First-principles data

[SevenNet-l3i5 (machine-learned potential)] Sn2CdMgO6 in R3, #146, +2% biaxial (0001) strain at constant perpendicular cell length: ΔE vs. the undeformed cell = 11.33 meV atom⁻¹, half-trace of the in-plane stress tensor (compression negative) = 6.868 GPa
[MACE-MPA-0 (machine-learned potential)] HfTi3O8 in P2, +2% uniaxial strain along [001]: ΔE vs. the undeformed cell = 3.261 meV atom⁻¹, tension-positive uniaxial stress = 4.770 GPa
[GGA-PBEsol] Cd2CaP2 in P-3m1, #164, [11-20] axis strained uniaxially by -0.8%: ΔE vs. the undeformed cell = 0.535 meV atom⁻¹, tension-positive uniaxial stress = -0.865 GPa
[DFT-LDA] ordered InAs0.75Sb0.25 in Cm, #8, (001) in-plane biaxial strain of -1%: ΔE vs. the undeformed cell = 1.666 meV atom⁻¹, half-trace of the in-plane stress tensor (compression negative) = -0.935 GPa
[RPBE] Nb3CrN4 in Imm2, -1.5% biaxial strain in the (010) plane (remark: doubtful: it includes the strain energy of another functional's geometry): ΔE vs. the undeformed cell = 28.80 meV atom⁻¹
[DFT-LDA] MoSeTe in P3m1, #156, +3% [11-20]/[0001] shear strain: ΔE vs. the undeformed cell = 1.157 meV atom⁻¹, τ = 0.528 GPa
[PET-OMAD-S+D3(BJ) (machine-learned potential)] GaCuSSe in Pmm2, #25, (001) in-plane biaxial strain of +1%: ΔE vs. the undeformed cell = 1.051 meV atom⁻¹, half-trace of the in-plane stress tensor (compression negative) = 0.865 GPa
[r2SCAN meta-GGA] GeSiO4 in Cmmm, +3% uniaxial strain along [100], other dimensions held (remark: doubtful): ΔE vs. the undeformed cell = 12.45 meV atom⁻¹
[PET-OMat-S (machine-learned potential)] Si3CSn2 in P3m1, #156, (0001) in-plane biaxial strain of +4.5%: ΔE vs. the undeformed cell = 37.83 meV atom⁻¹, half-trace of the in-plane stress tensor (compression negative) = 5.943 GPa
[PET-OMAD-S (machine-learned potential)] GaAl3Cd2S8 in C2, #5, (010) in-plane biaxial strain of +3%: ΔE vs. the undeformed cell = 5.324 meV atom⁻¹, half-trace of the in-plane stress tensor (compression negative) = 1.211 GPa
[RPBE] Al4CaSrSi4 in P2/m, #10, (001) in-plane biaxial strain of -1%: ΔE vs. the undeformed cell = 2.088 meV atom⁻¹, half-trace of the in-plane stress tensor (compression negative) = -1.549 GPa
[GGA-PBEsol] corundum-type gallia, (0001) in-plane biaxial strain of +1%: ΔE vs. the undeformed cell = 2.551 meV atom⁻¹, half-trace of the in-plane stress tensor (compression negative) = 4.470 GPa
[SevenNet-0 (machine-learned potential)] HgZnSe2 in P3m1, +1.6% biaxial strain in the (0001) plane: ΔE vs. the undeformed cell = 3.312 meV atom⁻¹, half-trace of the in-plane stress tensor (compression negative) = 1.204 GPa
[EAM (force field)] Al5Ni3 in P4/mmm, #123, (001) in-plane biaxial strain of +1% (remark: doubtful: it relaxed to a cell whose proportions differ from the given one's by over 8%): ΔE vs. the undeformed cell = 0.592 meV atom⁻¹, half-trace of the in-plane stress tensor (compression negative) = 0.703 GPa
[PET-OMat-S (machine-learned potential)] Co5Re3 in Pmm2, #25, +2.4% biaxial (010) strain at constant perpendicular cell length: ΔE vs. the undeformed cell = 23.70 meV atom⁻¹, half-trace of the in-plane stress tensor (compression negative) = 11.96 GPa
[rigid-ion Morse (force field)] ZnGeO3 in C2/c, +1.2% uniaxial strain along [001]: ΔE vs. the undeformed cell = 0.887 meV atom⁻¹, tension-positive uniaxial stress = 1.802 GPa
[PET-OMAD-S+D3(BJ) (machine-learned potential)] ordered GaP0.4As0.6 in R3m, #160, [11-20] axis strained uniaxially by +1.5%: ΔE vs. the undeformed cell = 1.458 meV atom⁻¹, tension-positive uniaxial stress = 1.519 GPa
[rigid-ion Morse (force field)] ordered Ge0.75Si0.25O2 in P2/m, #10, uniaxial [001] strain of +1.6%, laterally clamped: ΔE vs. the undeformed cell = 3.199 meV atom⁻¹, tension-positive uniaxial stress = 6.829 GPa
[GGA-PBE] ordered Sn0.2Si0.8 in R-3m, #166, (10-10) in-plane biaxial strain of +1.2%: ΔE vs. the undeformed cell = 3.306 meV atom⁻¹, half-trace of the in-plane stress tensor (compression negative) = 1.844 GPa
[PET-OMAD-S (machine-learned potential)] Mo2W2NbTa in Amm2, #38, [010] axis strained uniaxially by -2%: ΔE vs. the undeformed cell = 4.510 meV atom⁻¹, tension-positive uniaxial stress = -4.429 GPa
[r2SCAN meta-GGA] WMoNa4O8 in F-43m, #216, [110] axis strained uniaxially by +1.2%: ΔE vs. the undeformed cell = 0.484 meV atom⁻¹, tension-positive uniaxial stress = 1.044 GPa
[MACE-MPA-0 (machine-learned potential)] FePtNi2 in P-6m2, -2.4% uniaxial strain along [1-100]: ΔE vs. the undeformed cell = 4.266 meV atom⁻¹, tension-positive uniaxial stress = -4.647 GPa
[SevenNet-l3i5 (machine-learned potential)] Li3Fe3Se4 in Cm, #8, (001) in-plane biaxial strain of -4.5% (remark: doubtful: it relaxed to a cell whose proportions differ from the given one's by over 8%): ΔE vs. the undeformed cell = 16.20 meV atom⁻¹, half-trace of the in-plane stress tensor (compression negative) = -2.823 GPa
[PET-MAD-S 1.6 (machine-learned potential)] ordered Sn0.5Si0.5C in P-4m2, #115, [100] axis strained uniaxially by -0.8%: ΔE vs. the undeformed cell = 0.932 meV atom⁻¹, tension-positive uniaxial stress = -2.813 GPa